DFT results

r2SCAN predicts that rhombohedral Li<sub>4</sub>CaBi<sub>2</sub> [R-3m] has a ΔE(VB1–VB2) of 0.00 eV.
r2SCAN gives monoclinic Li<sub>5</sub>Cu(PO<sub>4</sub>)<sub>2</sub> [Pm] a ΔE(VB1–VB2) of 0.25 eV.
r2SCAN predicts that monoclinic Mg<sub>2</sub>TaN<sub>3</sub> [C2/c] has a ΔE(VB1–VB2) of 0.37 eV.
r2SCAN predicts that triclinic LiAlMo<sub>2</sub>O<sub>8</sub> [P-1] has a ΔE(VB1–VB2) of 0.00 eV.
r2SCAN predicts that orthorhombic Ag<sub>2</sub>O<sub>3</sub> [Fdd2] has a ΔE(VB1–VB2) of 0.04 eV.
r²SCAN+rVV10 predicts that C11H13N2O2PS [P-1] has a ΔE(VB1–VB2) of 0.00 eV.
r²SCAN+rVV10 predicts that orthorhombic LaSeF [Pnma] has a ΔE(VB1–VB2) of 0.00 eV.
r2SCAN gives Sb2O3 [Pccn] a ΔE(VB1–VB2) of 0.11 eV.
r2SCAN gives tetragonal BaSeO<sub>4</sub> [I4<sub>1</sub>/a] a ΔE(VB1–VB2) of 0.05 eV.
r²SCAN+rVV10 predicts that monoclinic Al<sub>2</sub>Te<sub>3</sub> [Cc] has a ΔE(VB1–VB2) of 0.39 eV.
r²SCAN+rVV10 gives La3AgGeTe7 [P63] a ΔE(VB1–VB2) of 0.01 eV.
r2SCAN predicts that rhombohedral Ca<sub>2</sub>BiTaO<sub>6</sub> [R-3] has a ΔE(VB1–VB2) of 1.47 eV.